Computed values

Formula  Space group  Case  Method  Result
Al2Ga2MgZnO8  Imm2  -  DFT-PBEsol  volume 9.9 Å³/atom
rammelsbergite (NiAs2)  Pnnm  (100) surface, 11.8 Å film  DFT (LDA)  DOS within ~0.2 eV of EF 0.339 states/eV per atom